Relaxed structures from a DFT study of interstitial H in amorphous In-Sn oxide (In:Sn = 5:1)

They can include metastable forms and reference structures, such as a clean host or a free molecule. Learned potentials proposed many of the starting structures, and made any amorphous part.

A periodic cell (HIn50O95Sn10, charge -1), relaxed in r2SCAN:
156
Lattice="12.685 0 0 0 12.685 0 0 0 12.685" pbc="T T T"
O 1.593 6.573 0.078
O 9.976 2.521 0.249
Sn 9.855 9.718 0.18
In 7.487 11.947 0.413
O 1.863 2.633 0.526
In 8.1 3.336 0.738
O 6.722 6.707 0.699
O 2.231 12.578 0.916
In 8.947 6.439 0.984
In 3.094 7.872 0.982
O 12.266 4.528 1.126
O 3.844 5.36 1.099
O 1.169 9.219 1.076
O 5.584 12.177 1.099
In 10.211 0.685 1.192
In 1.708 4.743 1.171
O 3.674 10.045 1.192
O 8 1.168 1.252
O 4.516 2.174 1.38
O 9.4 11.328 1.376
O 6.438 9.364 1.481
O 12.283 0.847 1.556
O 11.173 9.36 1.635
O 6.592 3.632 2.199
O 9.136 4.609 2.158
In 12.632 7.851 2.179
In 1.998 10.811 2.294
In 2.878 1.474 2.435
O 10.864 6.715 2.455
In 4.573 4.162 2.613
O 8.44 7.714 2.588
In 6.424 1.359 2.666
O 1.728 6.84 2.724
Sn 6.405 7.756 2.7
In 5.285 10.709 2.662
O 4.333 7.91 2.759
O 2.375 3.646 2.909
In 11.158 4.636 2.882
In 10.716 10.848 3.051
O 3.607 11.851 3.256
O 10.364 0.249 3.351
O 0.075 11.219 3.481
O 6.742 12.099 3.472
In 12.461 0.893 3.74
O 4.798 2.167 3.837
O 6.442 6.066 3.788
In 7.826 4.414 3.855
O 8.073 2.295 4.039
O 11.072 2.832 3.988
Sn 9.848 7.702 4.026
O 1.782 0.908 4.069
O 2.041 9.376 4.112
O 9.421 9.734 4.14
Sn 2.979 7.495 4.23
O 11.992 8.34 4.201
O 6.35 9.306 4.185
O 3.886 5.479 4.253
O 12.451 5.169 4.547
In 1.997 4.538 4.748
O 9.216 5.766 4.774
In 7.832 10.963 4.756
Sn 9.672 1.468 4.892
Sn 0.297 9.952 5.158
In 3.005 12 5.189
O 11.615 1.059 5.729
Sn 5.054 2.454 5.733
In 5.471 5.939 5.695
O 6.462 3.983 5.751
O 1.872 6.443 5.761
O 4.204 7.782 5.831
O 8.848 12.581 5.808
O 0.966 3.099 5.864
In 12.381 6.847 5.934
O 4.794 11.056 5.924
In 11.653 3.66 5.957
O 10.142 7.841 6.047
O 1.295 11.429 6.119
O 3.538 3.609 6.249
O 11.325 10.687 6.204
In 5.809 9.177 6.274
O 3.618 0.983 6.446
O 9.614 2.808 6.529
O 6.375 1.27 6.59
O 0.559 8.622 6.613
O 6.971 7.157 6.727
O 7.812 10.214 6.72
In 8.963 6.257 6.887
O 11.083 5.498 6.986
Sn 2.214 2.306 7.15
In 12.341 12.328 7.154
In 9.818 9.5 7.323
In 7.468 2.997 7.453
In 5.087 12.376 7.458
O 4.788 5.805 7.697
In 2.897 6.923 7.663
In 8.519 12.369 7.818
O 1.085 0.998 8.2
O 8.231 4.787 8.242
O 12.184 3.418 8.278
O 5.347 8.979 8.305
In 10.444 2.31 8.45
O 10.828 0.268 8.541
O 0.745 6.697 8.459
O 2.556 8.82 8.523
Sn 0.569 8.925 8.616
O 9.035 7.679 8.68
O 11.285 8.888 8.702
O 8.416 1.594 8.832
O 5.736 2.804 8.777
O 2.547 3.335 8.812
In 6.217 7.132 8.781
O 3.633 11.743 8.759
O 6.622 12.139 8.778
O 0.294 11.005 8.936
In 11.744 5.445 9.014
O 9.239 10.828 9.086
In 4.386 4.377 9.25
H 8.313 7.999 9.313
In 3.99 9.849 9.625
O 3.269 6.172 9.682
In 1.884 12.261 9.726
In 0.843 2.798 9.903
In 7.328 10.588 10.09
In 6.247 1.298 10.17
O 10.015 3.381 10.207
O 7.178 8.408 10.243
In 11.111 11.588 10.18
In 8.151 4.604 10.344
O 6.284 5.633 10.295
In 10.649 7.708 10.337
O 0.589 8.345 10.614
O 0.249 4.724 10.74
In 1.545 6.456 10.7
O 2.039 1.31 10.924
O 7.588 0.008 11.131
In 9.137 1.548 11.092
O 5.424 10.368 11.138
O 2.597 10.663 11.09
O 4.636 0.646 11.267
O 4.298 3.98 11.297
O 12.209 2.116 11.38
O 7.407 2.863 11.389
O 11.17 9.836 11.374
O 0.242 11.997 11.47
O 10.221 12.638 11.78
In 0.698 9.981 11.88
In 11.268 3.936 12.034
O 4.406 7.704 12.015
In 3.683 2.245 12.137
O 9.164 5.007 12.148
In 5.102 5.726 12.136
O 8.046 10.145 12.096
In 6.318 8.632 12.197
O 9.678 7.811 12.269
In 4.087 11.577 12.402
Sn 0.736 0.986 12.571

A periodic cell (HIn50O95Sn10, charge -1), relaxed in HSE06:
156
Lattice="12.685 0 0 0 12.685 0 0 0 12.685" pbc="T T T"
O 1.652 6.556 0.066
Sn 9.855 9.725 0.16
O 9.975 2.524 0.253
In 7.493 11.979 0.409
O 1.871 2.624 0.535
In 8.112 3.338 0.748
O 6.731 6.693 0.697
O 2.228 12.569 0.923
In 8.94 6.448 0.976
In 3.095 7.884 0.971
O 12.276 4.533 1.124
O 3.863 5.299 1.097
O 1.138 9.228 1.071
O 5.588 12.112 1.065
In 10.229 0.689 1.169
In 1.719 4.754 1.188
O 3.654 10.027 1.168
O 8.004 1.174 1.276
O 9.421 11.346 1.338
O 4.5 2.178 1.395
O 12.29 0.838 1.541
O 6.416 9.324 1.478
O 11.136 9.345 1.635
O 6.614 3.621 2.221
O 9.145 4.621 2.157
In 12.624 7.879 2.214
In 2.004 10.79 2.293
In 2.851 1.491 2.399
O 10.869 6.72 2.48
In 4.576 4.123 2.614
O 8.426 7.682 2.603
In 5.298 10.702 2.64
O 1.712 6.84 2.716
Sn 6.394 7.739 2.701
O 4.322 7.874 2.745
In 6.529 1.386 2.778
O 2.366 3.648 2.92
In 11.17 4.638 2.874
In 10.704 10.851 3.024
O 10.365 0.253 3.329
O 3.606 11.764 3.277
O 0.057 11.19 3.476
O 6.756 12.088 3.468
In 12.472 0.848 3.721
O 6.441 6.069 3.808
O 4.846 2.167 3.853
In 7.838 4.437 3.856
O 1.793 0.883 4.023
O 11.085 2.842 3.998
Sn 9.833 7.7 4.03
O 8.114 2.317 4.077
O 2.002 9.329 4.1
O 9.415 9.738 4.108
Sn 2.976 7.474 4.215
O 11.971 8.337 4.222
O 6.338 9.304 4.178
O 3.887 5.458 4.255
O 12.459 5.173 4.542
In 1.999 4.531 4.758
O 9.207 5.771 4.79
In 7.838 10.952 4.755
Sn 9.717 1.461 4.9
Sn 0.289 9.943 5.161
In 3.012 12.002 5.191
O 11.636 0.998 5.684
Sn 5.041 2.472 5.745
In 5.463 5.94 5.704
O 6.452 3.982 5.778
O 1.878 6.442 5.76
O 4.205 7.776 5.801
O 8.835 12.597 5.803
O 0.957 3.109 5.883
In 11.652 3.69 5.948
In 12.393 6.849 5.915
O 10.089 7.856 6.042
O 4.785 11.064 5.957
O 1.291 11.426 6.086
O 11.331 10.672 6.221
O 3.519 3.598 6.255
In 5.79 9.18 6.264
O 3.604 0.991 6.438
O 9.676 2.794 6.53
O 6.344 1.294 6.614
O 0.53 8.62 6.623
O 7.81 10.209 6.704
O 6.957 7.137 6.752
In 8.954 6.266 6.894
O 11.105 5.524 6.976
Sn 2.2 2.3 7.154
In 12.347 12.313 7.15
In 9.818 9.502 7.331
In 7.463 3.002 7.469
In 5.08 12.394 7.465
O 4.763 5.809 7.7
In 2.888 6.932 7.67
In 8.505 12.377 7.808
O 1.085 0.987 8.185
O 8.274 4.767 8.246
O 12.185 3.429 8.301
O 5.303 8.953 8.279
O 10.856 0.276 8.541
In 10.458 2.309 8.455
O 0.747 6.711 8.471
O 2.537 8.822 8.52
Sn 0.552 8.918 8.625
O 9.018 7.688 8.689
O 11.272 8.894 8.725
O 8.43 1.595 8.807
O 5.755 2.824 8.809
O 2.552 3.307 8.815
In 6.197 7.141 8.785
O 3.628 11.772 8.763
O 6.618 12.148 8.778
O 0.298 11.001 8.936
In 11.758 5.455 9.006
O 9.226 10.852 9.073
In 4.372 4.38 9.251
H 8.291 8.02 9.302
In 3.977 9.874 9.588
O 3.24 6.154 9.674
In 1.873 12.272 9.725
In 0.848 2.818 9.916
In 7.327 10.611 10.102
In 6.237 1.315 10.19
O 10.014 3.36 10.216
O 7.157 8.441 10.229
In 11.114 11.598 10.174
In 8.157 4.606 10.349
O 6.305 5.653 10.295
In 10.613 7.678 10.319
O 0.61 8.361 10.619
O 0.248 4.735 10.741
In 1.535 6.466 10.701
O 2.04 1.317 10.923
O 7.583 0.033 11.133
In 9.132 1.565 11.086
O 5.407 10.361 11.108
O 2.596 10.678 11.074
O 4.639 0.664 11.289
O 4.332 3.973 11.29
O 12.239 2.138 11.402
O 7.42 2.875 11.402
O 11.175 9.864 11.381
O 0.249 12.006 11.467
O 10.226 12.671 11.75
In 0.703 9.994 11.871
In 11.273 3.933 12.039
O 4.426 7.681 12.034
In 3.692 2.262 12.15
O 9.175 5.011 12.147
In 5.113 5.716 12.147
O 8.039 10.163 12.104
In 6.309 8.636 12.186
O 9.665 7.824 12.256
In 4.089 11.563 12.384
Sn 0.751 0.982 12.566
